We ran PET-OMat-S (machine-learned potential) on Zn4S3Te (space group Pm) and found that its enthalpy of formation is -0.68 eV/atom. When RuTi7 (space group I4/mmm, #139) is calculated with PET-OMat-S (machine-learned potential), the enthalpy of formation is -0.13 eV/atom. We ran SCAN+rVV10 on AlIr2Mn2Ti2Ge (space group P-4m2, #115) (remark: doubtful: it includes the strain energy of another functional's geometry) and found that its enthalpy of formation is -0.77 eV/atom. We ran DFT (PBEsol) on Ge6H12N3OP (space group R3m, #160) (remark: doubtful: it includes the strain energy of another functional's geometry) and found that its enthalpy of formation is 0.00 eV/atom. When Ba4TiSn2RuO12 (space group R-3m) is calculated with DFT (PBEsol), the enthalpy of formation is -2.42 eV/atom. When B2Al3AsSb4 (space group Cm, #8) is calculated with r2SCAN meta-GGA, the enthalpy of formation is 0.09 eV/atom. We ran GAM on Hf3ScP2 (space group P-4m2) and found that its enthalpy of formation is -0.58 eV/atom. We ran HSE06 hybrid DFT on Bi2Sn2Ca (space group R-3m, #166) and found that its enthalpy of formation is -0.29 eV/atom.